{"formula": "Cs3K2AgSb2", "sg": "R-3m", "case": "-3% biaxial strain in the (0001) plane", "xc": "r²SCAN", "calculated bandgap energy [eV]": 1.68}
{"formula": "ZnBeS2", "sg": "P-4m2", "case": "+3% isotropic strain within the (001) plane", "xc": "r²SCAN", "calculated bandgap energy [eV]": 3.58}
{"formula": "Au3Ag2", "sg": "C2/m", "xc": "WC", "calculated bandgap energy [eV]": 0.00}
{"formula": "WHf2Si6", "sg": "C222", "xc": "HISS", "calculated bandgap energy [eV]": 0.00}